crystal, space group, method, directionally averaged Drude plasma energy [eV]
MgCu2Ga, P63/mmc, "r2SCAN, from the Fermi surface", 7.13
BaSi2, P6/mmm, "r2SCAN, from the Fermi surface", 5.32
LiIrSn4, "I4/mcm, No. 140", "r2SCAN+rVV10, from the Fermi surface", 2.58
SrAlSi5, "Pnma, No. 62", "r2SCAN, from the Fermi surface", 3.60
K4Pt, "R-3m, No. 166", "r2SCAN+rVV10, from the Fermi surface", 1.93
GeAs3, "R-3m, No. 166", "r2SCAN, from the Fermi surface", 4.44
6R-CaGe2, R-3m, "r2SCAN, from the Fermi surface", 1.47
Sn5Te4I, I4/m, "r2SCAN+rVV10, from the Fermi surface", 3.39
HgBS, "R-3m, No. 166", "r2SCAN+rVV10, from the Fermi surface", 3.62
Tl2PbBi2, "I4mm, No. 107", "r2SCAN+rVV10, from the Fermi surface", 6.58
Li5RhIr4, "P-6m2, No. 187", "r2SCAN+rVV10, from the Fermi surface", 7.17
CuAg2Zn3, "P4/mmm, No. 123", "r2SCAN, from the Fermi surface", 8.67